WTi3Si4 (Pmm2), neutral Si on the Ti site (SiTi) (site 3 of 3), (001) biaxial strain ε = -0.5% ({10-10} in hexagonal indices), 32-atom cell, elemental reference states by PET-OMat-S (machine-learned potential) => defect formation energy 2.11 eV
α-TeO2 (P41212), neutral O vacancy, 24-atom cell, O-rich by SevenNet-0+D3(BJ) (machine-learned potential) => defect formation energy 2.86 eV
Al6N5P (P3m1), neutral Li interstitial (Li_i), 36-atom supercell, elemental reference states by GGA-PBEsol => defect formation energy 1.27 eV
TaMoSe4 (P-6m2), neutral Se vacancy (VSe) (next to 3 Ta), 24-atom supercell, elemental reference states by r²SCAN+rVV10 => defect formation energy 3.05 eV